Simulation summary

When EuBi₃ in Pm3̄m is calculated with DFT (r2SCAN), the magnetization M is 0.0 μB per atom.
When LuInO₃ in R3̄ is calculated with hybrid DFT (HSE06), the magnetization M is 0.0 μB per atom.
When MoRuAs₂ in Pmn2₁ is calculated with DFT (r2SCAN), the magnetization M is 0.0 μB per atom.
We ran r2SCAN+rVV10 on Cs₂LaIO₆ in P6₃mc and found that its magnetization M is 0.0 μB per atom.
When LuAlO3 in R-3c is calculated with r2SCAN+D3, the magnetization M is 0.0 μB per atom.
When KRu₃O₆ in P1̄ is calculated with DFT (r2SCAN), the magnetization M is 0.0 μB per atom.
When BaPdGe in P2₁3 is calculated with DFT (r2SCAN), the magnetization M is 0.0 μB per atom.
We ran DFT-PBE on Ba₃In₂O₅I₂ in I4/mmm and found that its magnetization M is 0.0 μB per atom.
We ran r2SCAN+rVV10 on Ba₃Si₆O₁₂N₂ in P3̄ and found that its magnetization M is 0.0 μB per atom.
When KV₄C₂O₃ in P6₃/mmc is calculated with DFT (r2SCAN), the magnetization M is 0.0 μB per atom.
We ran DFT (r2SCAN) on RbZnIn₂P₃ in Ama2 and found that its magnetization M is 0.0 μB per atom.
When Mn₂TlSbSe in I4mm is calculated with DFT (r2SCAN), the magnetization M is 0.0 μB per atom.
When La₂Ni₈Zn₉ in R3̄m is calculated with DFT (r2SCAN), the magnetization M is 0.0 μB per atom.
We ran DFT (r2SCAN) on MnFePd2Pt in I41/amd and found that its magnetization M is 0.0 μB per atom.
We ran DFT (r2SCAN) on RbMnF₄ in P2₁/c (remark: the magnetic order is undecided) and found that its magnetization M is 0.7 μB per atom.
We ran DFT-PBE on GaNb₄Te₄Se₄ in F4̄3m and found that its magnetization M is 0.1 μB per atom.
When La₂Re₂Ga₂C in C2/m is calculated with DFT (r2SCAN), the magnetization M is 0.0 μB per atom.
When Cu4Mn7O16 in C2221 is calculated with DFT (r2SCAN) (remark: the magnetic order is undecided), the magnetization M is 0.8 μB per atom.
When ZnW₂O₄ in Fd3̄m is calculated with r2SCAN+U, the magnetization M is 0.0 μB per atom.
We ran r2SCAN+rVV10 on CaAl₂Se₄ in I422 and found that its magnetization M is 0.0 μB per atom.
When Cs₄TaS₄Cl in Pmc2₁ is calculated with DFT (r2SCAN), the magnetization M is 0.0 μB per atom.
When Na4Fe5O10 in P-1 is calculated with r2SCAN+U (remark: the magnetic order is undecided), the magnetization M is 0.2 μB per atom.
We ran DFT (r2SCAN) on HfMn₅Ni in I4mm and found that its magnetization M is 0.7 μB per atom.
We ran DFT (r2SCAN) on Pt₃Pb₄Bi in P6₃/mmc and found that its magnetization M is 0.0 μB per atom.
When Cs₂PbSnI₆ in P3̄m1 is calculated with hybrid DFT (HSE06), the magnetization M is 0.0 μB per atom.
We ran r2SCAN+rVV10 on RbMn₂SbTe in I4mm and found that its magnetization M is 0.0 μB per atom.
When CrAsS in P213 is calculated with r2SCAN+rVV10, the magnetization M is 1.0 μB per atom.
We ran DFT (r2SCAN) on Mn₅O₈ in R3̄m and found that its magnetization M is 0.1 μB per atom.
We ran DFT (r2SCAN) on CuZn₃AlTe₅ in C222₁ and found that its magnetization M is 0.0 μB per atom.
We ran DFT (r2SCAN) on K₂Fe₂GeAs₄ in P4₂/mcm and found that its magnetization M is 0.0 μB per atom.
When MgOsSi in P4/nmm is calculated with DFT (r2SCAN), the magnetization M is 0.0 μB per atom.
We ran DFT (r2SCAN) on LiCuFe₂Te₂S₂ in P222₁ and found that its magnetization M is 0.0 μB per atom.